DFT results

We ran hybrid DFT (HSE06) on BaTl₂MoWO₈ [R3m] (remark: doubtful: the cell and its end members may not have kept one structure) and found that its BaTl₂Mo₂O₈–BaTl₂W₂O₈ mixing energy (R-3m endmembers as reference) is 0.145 meV per atom.